Computed values

Task: estimate the r2SCAN+rVV10 result for NaLiC2O4·8H2O [P-1].
Answer: K_0 21 GPa

Task: estimate the r2SCAN+U result for CuPdO2 [Fmmm].
Answer: K_0 172 GPa

Q: What does DFT (r2SCAN) give for Fe3MnY4O12 [P21/c]?
A: The K_0 is 186 GPa.

Task: estimate the r2SCAN+U+rVV10 result for RuZrNi2Cl12 [P312].
Answer: K_0 20 GPa

Task: estimate the r2SCAN+U result for Re2FeMn2F15 [Cc].
Answer: K_0 23 GPa

Task: estimate the DFT (r2SCAN) result for Ti3N [Cmmm].
Answer: K_0 150 GPa

Task: estimate the DFT (r2SCAN) result for CuScGe [F-43m].
Answer: K_0 107 GPa

Task: estimate the DFT (r2SCAN) result for Ca3C3Se [P-6m2].
Answer: K_0 63 GPa

Q: What does r2SCAN+U give for Cu2K3O5 [Cmmm]?
A: The K_0 is 35 GPa.

Task: estimate the DFT (r2SCAN) result for KAuO2 [Pmmm].
Answer: K_0 57 GPa

Q: What does DFT (r2SCAN) give for LiPN2 [Pna21]?
A: The K_0 is 142 GPa.

Task: estimate the DFT (r2SCAN) result for AgGaS2 (silver thiogallate) [P3m1].
Answer: K_0 81 GPa
When AgGaS2 (chalcopyrite, I-42d) is measured, the bulk modulus is 67 GPa.